First-principles data

Calculations on the (100) face of MgZn2S2Se (space group Imm2) (7.8 Å slab) with DFT-r2SCAN yield a surface energy of 0.50 J/m2.
Calculations on the (010) face of Hf2PtGe2 (space group C2/m) (6.1 Å slab) with SevenNet-0 (machine-learned potential) yield a surface energy of 1.49 J/m2.